Calculated properties

a (0001)-oriented Bi3YTe6 surface in #166 was studied in r2SCAN+rVV10, where its ionisation energy equals 5.86 eV.
TbInF4 in P3m1 was studied in DD-r2SCANH (remark: 4f levels left out), where its offset of the lowest direct gap above the band gap computed with DD-r²SCANH equals 0.29 eV.
RaTaNbSe4 in Pbcm (temperature: 600, bands: hse06, carriers: holes, doping: 19) was studied in r2SCAN's bands fitted to HSE06's (with spin-orbit coupling), where its energy gap Eg of the band structure used, at the HSE06+SOC level equals 0.78 eV.
wurtzite-derived beryllium silicon nitride was studied in DFT-r2SCAN, where its formation energy per atom equals -1.40 eV atom⁻¹.